Simulation summary

CdPb5Te6 in P-1, neutral Vac_Pb (site 1 of 3), 24-atom cell / GGA-PBE / mean outward shift of the defect site's first shell of neighbours -0.025 Å / largest shift of a host atom 0.238 Å
HfMgO7Si2 in C2, Cu_Mg, 1 in 4 / GGA-PBE / net spin moment of the cell 1 μB / largest spin moment on one atom 0.640 μB